Simulation summary

## the reaction HCl* → Cl* + H* on Si-terminated tetragonal MoSi2(112) precovered with 8.1 Cl per nm², 1.24 nm² cell
rev-vdW-DF2 results
remark: not checked against measurements; the surface itself rearranges; the layer rearranges into a lower form than its reference; the layer has a lower arrangement that the search missed; may include a further rebuilding of the surface
energy of reaction with all species adsorbed separately: -0.26 eV

## gas-phase DEA reaction SiH3(NCO) + e⁻ → SiH2(NCO)⁻ + H
ωB97M-V//ωB97X-D3(BJ) results
remark: not checked against measurements
reaction threshold energy from thermochemistry at 0 K: 1.98 eV

## adsorbate-free InN(10-10), reaction Zn (adatom) + In (top layer) → Zn (top layer) + In (adatom) (incorporation of an adatom), surface supercell of 1.61 nm²
RPBE//r2SCAN+rVV10 results
remark: not checked against measurements
energy of incorporation, negative when favorable: -0.81 eV

## the gas-phase reaction IrF5 → IrF4 + F
r2SCAN+rVV10//PBE0-D3(BJ) results
remark: not checked against measurements
heat of reaction, ΔH, at 298 K: 202.3 kJ/mol

## SiCl3OH on tetragonal WSi2(112) with Si termination
detailed balance with unit sticking on r2SCAN+rVV10//rev-vdW-DF2 results
remark: the same calculation in rev-vdW-DF2 missed its lab check on binding energies
common logarithm of the desorption rate coefficient k_des in s⁻¹ at 200 °C: 11.1
common logarithm of the desorption rate coefficient k_des in s⁻¹ at 300 °C: 12.1
common logarithm of the desorption rate coefficient k_des in s⁻¹ at 400 °C: 12.7

## diamond-structure Si (Fd-3m) in which Bi replaces 1.56% of the atoms (N_Bi = 7.7×10²⁰ cm⁻³), periodic dopants in the neutral charge state, lattice vectors of the r2SCAN-relaxed undoped host, spin-orbit effects omitted
TASK on r2SCAN geometries results
remark: the same calculation in HSE06 missed its lab check
optical effective mass of the undoped host in the rigid-band approximation at the same electron concentration: 0.349 m_e
rigid-band unscreened plasma energy of the pristine host at equal electron density: 1.75 eV

## adsorbed Mo(C6H6)2 on alpha-cristobalite SiO2(101), 4.9 single SiOH/nm², associative (non-dissociative) adsorption at 0.61 nm⁻²
HSE06-D3//r2SCAN+rVV10 results
remark: the same calculation in r2SCAN+rVV10 missed its lab check
electronic adsorption energy ΔE_ads, exothermic negative: -0.92 eV

## Rh (space group Fm-3m)
DFT-r2SCAN results
remark: not checked against measurements
bulk ballistic conductance per unit area along [110] at 300 K: 2.31 ×10¹⁵ S/m²

## Br in place of one Al atom in the top plane of the Al/Ir-terminated IrAl(110) surface, Br relaxes off the site
rev-vdW-DF2 results
vertical position of Br above the clean surface's outermost atoms: 1.34 Å
Br displacement from the ideal lattice site: 1.67 Å
Br–Al nearest-neighbour distance: 2.57 Å
Br–Ir nearest-neighbour distance: 2.71 Å
atoms-in-molecules (AIM) charge of bromine: -0.42 e
largest atomic displacement in the host lattice: 0.18 Å

## MoO2Cl2 adsorbed on the Mo(110) surface precovered with 16.9 × 10^14 Si atoms/cm², A = 1.12 nm²
optB88-vdW//rev-vdW-DF2 results
remark: the same calculation in rev-vdW-DF2 missed its lab check on clean surfaces; the surface itself rearranges; the layer rearranges into a higher form than its reference, and a lower one may exist; a ligand has nearly left the adsorbed molecule; it may split as it lands
shift in adsorption energy vs. the clean surface (positive if weaker): 3.00 eV

## Mo substituting for Al at the Σ3 (111)[1-10] symmetric tilt grain boundary in CsCl-type NiAl, one solute atom per 0.57 nm²
DFT-r2SCAN results
remark: not checked against measurements
ΔE_seg for the lowest-energy segregation site, bulk NiAl substitutional reference (negative = attractive): -0.80 eV

## iPrOH adsorbed on bare anatase TiO2(101), coverage 0.86 per nm², intact
r2SCAN+rVV10 results
electronic adsorption energy ΔE_ads, exothermic negative: -1.29 eV

## Ru (space group P63/mmc), Re on Ru's site at the I2 stacking fault on (0001)
DFT-r2SCAN results
Q_Bader(Re), site nearest the fault plane: 0.32 e
shortest interatomic distance from Re at the site adjacent to the fault plane (closest site): 2.64 Å
Bader charge on Re in the bulk-like region far from the fault: 0.35 e
shortest interatomic distance to Re at a site far from the fault: 2.641 Å
relaxation volume at a bulk-like site far from the fault plane: 1.2 Å³

## Cp adsorbed on Ni-terminated δ-Ni2Si(100) (axes b < a < c)
optB88-vdW//rev-vdW-DF2 results
remark: the same calculation in rev-vdW-DF2 missed its lab check
formation energy ΔEf with respect to gaseous CH4 and H2: 4.56 eV

## gas-phase dissociative ionization e⁻ + BMe2Et → BMe2⁺ + C2H5 + 2 e⁻
PBE0-D3(BJ)//ωB97X-D3(BJ) results
remark: not checked against measurements
reaction threshold energy from thermochemistry at 0 K: 10.17 eV

## amorphous InGaZnO4 (cooled at 270 K/ps), O atom (bonded to 2 In and 1 Ga; 3.50 Å from the defect) at interstitial H (charge -1; as a hydroxyl; nearest metals Zn at 2.5 Å, In at 2.7 Å, Ga at 2.9 Å, In at 3.0 Å and In at 3.0 Å)
DFT-r2SCAN results
remark: not checked against measurements; a learned potential made the glass; it may ionize in a larger cell; metals trap two of the electrons, and in HSE06 such forms are almost never as stable as charge +1; without the cell's charged background, about 0.2 eV higher per unit of positive charge; with the core hole its sign may differ
O 1s binding energy shift in the initial-state approximation, relative to the O mean in the pristine film: -0.17 eV
O 1s binding energy shift in the initial-state approximation, relative to the same atom without the defect: -0.16 eV

## gaseous TaCl3(OtBu), name: (tert-butoxo)trichlorotantalum
ωB97M-V without VV10//ωB97X-D3(BJ) results
remark: not checked against measurements
static isotropic electronic polarizability α_iso: 20.9 Å³

## dipolar dissociation (DD) channel e⁻ + GeO(OH)2 → [OH]⁻ + [GeO(OH)]⁺ + e⁻ (gas phase)
r2SCAN-D4//ωB97X-D3(BJ) results
remark: not checked against measurements
reaction threshold energy from thermochemistry at 0 K: 11.55 eV

## substitutional nitrogen impurity (N_O) in amorphous In-Ga-Zn-O of composition In:Ga:Zn = 2:2:1, charge -1, as a nitride ion, with N bonded to Ga at 1.88 Å, Zn at 1.99 Å, In at 2.12 Å, Zn at 2.12 Å
DFT-r2SCAN results
remark: a learned potential made the glass
highest harmonic vibrational frequency of the defect atoms (host fixed): 653 cm⁻¹
Bader partial charge on that nitrogen: -1.56 e

## wurtzite AlN with B on 16.7% of the cation sites, (0001) film at -1% biaxial strain, one quasi-random Al40B8N48 cell, uniform polarization reversal through the layered hexagonal structure
DFT-r2SCAN results
remark: the same calculation in r2SCAN+rVV10 missed its lab check; real films switch at far lower fields
intrinsic coercive field from the maximum slope of the switching path, forward: 40.3 MV/cm
intrinsic coercive field from the maximum slope of the switching path, backward: 39.7 MV/cm

## monoclinic ZrO2 (space group P21/c), Ca on Zr's site, in its lowest form at each charge
DFT-r2SCAN results
remark: not checked against measurements
algebraically smallest eigenvalue of Pij, the elastic dipole tensor, in the -2 charge state with EF at the valence-band edge (positive if the crystal expands): 5.4 eV
intermediate principal value of the elastic dipole tensor (positive = expansive) for charge state -2, Fermi level at the VBM: 8.8 eV
largest principal elastic dipole component, q = -2, Fermi level referenced to and set at the VBM (positive sign for lattice dilation): 16.4 eV

## isolated HfO2(011) slab of 2 cation layers cleaved from the bulk polar orthorhombic Pmn21 phase, Miller indices based on a 3.4 × 5.1 × 3.8 Å unit cell, unpassivated, surfaces named according to the polarization before relaxation
r2SCAN+rVV10 results
remark: not checked against measurements; the film left that phase as it relaxed, and what it became depends on the search
average bond length d_avg in cation layer 1 counted from the face on the positive side of the polarization: 2.107 Å
average bond length d_avg in cation layer 2 counted from the face on the positive side of the polarization: 2.107 Å

## zircon-type HfSiO4, v_O center, charge -1, spin 1/2, about Cs symmetry, nucleus: Si with 4 O at 1.59 to 1.64 Å, 3.16 Å from the atom with the most spin
r2SCAN on HSE06 geometries results
remark: this charge is never the stable one; the isotropic part lacks core polarization
²⁹Si isotropic hyperfine coupling constant: -25.7 MHz
anisotropic part b of the silicon-29 hyperfine interaction (where A∥ = a + 2b): -1.84 MHz

## zinc blende AlN doped with 8.33% In on the cation sites, no applied stress, one SQS realization with cell contents Al44In4N48
DFT (LDA) results
remark: not checked against measurements
energy difference from the wurtzite phase, E − E_wurtzite: 36.2 meV per formula unit

## organosilicate glass (SiCOH) with one methyl group to each Si (modelled as Si22C22O33H66), reaction Si-CH3 + H2 → Si-H + CH4 of one molecule with one Si-CH3 bond, at one 1.86 Å bond picked for a low transition state, with the attacked Si bonded to 2 O and 2 C, and the leaving C to 3 H and 1 Si at angles of 110°, 111° and 112° to the bond, at the transition state
r2SCAN+rVV10 results
remark: the glass is a bond-switching model; other bonds change too
QTAIM charge of the attacked Si center: 3.06 e
Bader charge of the leaving carbon: -0.50 e
Bader charge of the molecule's attacking hydrogen: -0.52 e
q_Bader(transferred H): 0.10 e

## an O vacancy near the interface of amorphous HfO2 on amorphous InGaZnO4, 0.7 Å into the amorphous HfO2 from interface 2, at a site bonded to 2 Hf + 1 Zn
HISS results
remark: one site in one model; shallow levels aren't counted; a lower structure may be missing
charge state stable throughout the band gap of amorphous InGaZnO4: 2 e

## AlN (space group P63mc), ordered alloy with yttrium at a site fraction x = 1/6 on the aluminum sublattice, hexagonal wurtzite, P31m-symmetric Al5YN6 cell with no net charge, shear deformation in the (10-10)[-12-10] system, otherwise stress-free
DFT-r2SCAN results
Cauchy shear stress τ under 1.4% shear deformation: 1.33 GPa
Cauchy shear stress τ under 3.5% shear deformation: 3.31 GPa
Cauchy shear stress τ under 7% shear deformation: 6.44 GPa
Cauchy shear stress τ under 10.5% shear deformation: 9.26 GPa
Cauchy shear stress τ under 14% shear deformation: 11.6 GPa
Cauchy shear stress τ under 17.5% shear deformation: 13.5 GPa

## the gas-phase dissociation SiF2(NH3) → SiF2 + NH3
B2GP-PLYP-D3(BJ)//ωB97X-D3(BJ) results
remark: not checked against measurements
ΔE_diss(0 K): 0.64 eV

## CO_N defect in free-standing single-layer h-BN
DFT-HSE06 results
charge state with the lowest formation energy at midgap EF: 0.00 e
highest stable charge state: 1 e
smallest stable q (signed): -1 e

## InAs (space group F-43m), interstitial copper at an intrinsic stacking fault on the (111) plane, net charge +1, measured from its minimum-energy bulk position on whichever side of the polar fault is lower in energy
r2SCAN (VASP) results
remark: not checked against measurements; uncertain by about 0.005 eV from the potential step across the fault
site energy at 0.3 Å from the fault center toward the anion face, next to 3 As: -0.021 eV
site energy at 1.8 Å from the fault center toward the cation face, next to 3 As and 1 In: 0.036 eV
relative defect energy ΔE at a site neighbouring 3 As, 3.2 Å from the fault mid-plane on the cation-face side: -0.013 eV
site energy at 4.0 Å from the fault center toward the anion face, next to 3 As: 0.020 eV
site energy at 4.9 Å from the fault center toward the anion face, next to 4 As: 0.058 eV
site energy at 5.2 Å from the fault center toward the anion face, next to 3 As: 0.018 eV

## m-ZrO2 (P21/c) with 12.5 cat.% Ge clustered on adjacent cation sites, Zr28Ge4O64 cell at its equilibrium lattice parameters
DFT-PBEsol results
remark: not checked against measurements; the monoclinic phase is strongly distorted
shortest pseudocubic lattice parameter: 5.084 Å
pseudocubic lattice parameter bpc, with apc ≤ bpc ≤ cpc: 5.102 Å
maximum pseudocubic lattice parameter: 5.346 Å

## a-In-Ga-O (cation ratio In:Ga = 3:1), O atom (bonded to 3 In and 1 Ga at 1.97 to 2.22 Å), quenched, defect-free, sample ID 3
DFT-r2SCAN results
remark: such values missed their lab check; a learned potential made the glass
oxygen-17 quadrupolar coupling C_Q: -2.90 MHz
EFG asymmetry parameter η: 0.22